DFT results

## rock-salt BaS [Fm-3m]
PBE0@PBE results
calculated band gap: 3.73 eV
experiment: band gap 4.0 eV

## rock-salt scandium antimonide [Fm-3m, cubic], at p = 6 GPa
PBE+SOC results
calculated band gap: 0.00 eV

## AlB2P3 [I-4m2, tetragonal]
GW (G0W0 from PBE) results
calculated band gap: 1.30 eV

## Sr2NCl [R-3m]
vdW-DF2 results
calculated band gap: 1.80 eV

## ordered Ga0.5Al0.5Sb [P-4m2, tetragonal]
HSE06@PBE results
calculated band gap: 1.00 eV

## In4SbN3 [P-43m, cubic]
DFT-LDA results
calculated band gap: 0.00 eV

## Na2Te (sodium telluride) [Fm-3m, cubic], at p = 4.5 GPa
GGA-PBEsol results
calculated band gap: 2.47 eV

## zinc-blende HgSe [F-43m], at 8 GPa
PBE0 results
remark: doubtful: the k-mesh, or the interpolation on it, may be too coarse
calculated band gap: 0.56 eV
experiment: HgSe (F-43m) at ambient pressure: band gap 0.0 eV (zero-gap material)

## WC-type niobium nitride, (11-20) biaxial strain, ε = +1%
revPBE results
calculated band gap: 0.00 eV
experiment: unstrained NbN (δ, cubic, Fm-3m): band gap 0 eV (a metal, no gap)

## cubic perovskite potassium magnesium fluoride
GW (G0W0 from PBE) results
calculated band gap: 11.34 eV

## fluorite-type PtAl2 [Fm-3m]
rev-vdW-DF2 results
calculated band gap: 0.00 eV
experiment: band gap 0 eV (a metal, no gap)

## KF (potassium fluoride) [Fm-3m, cubic]
HSE06@PBE results
calculated band gap: 8.41 eV
experiment: band gap 10.8 eV

## HfSiC2 [R3m, rhombohedral], (0001) biaxial strain, ε = -2.4%
HSE results
calculated band gap: 1.97 eV

## rhombohedral BaTiO3 [R3m], +0.5% biaxial strain in the (0001) plane
GW (G0W0 from LDA) results
calculated band gap: 4.00 eV
experiment: BaTiO3 (P4mm): band gap 3.3 eV (n-type)

## beta-SrBr2 [Fm-3m]
PBE0@PBE results
calculated band gap: 6.15 eV

## NaCl-type hafnium carbide, ε_[001] = +3%, uniaxial
r²SCAN results
calculated band gap: 0.00 eV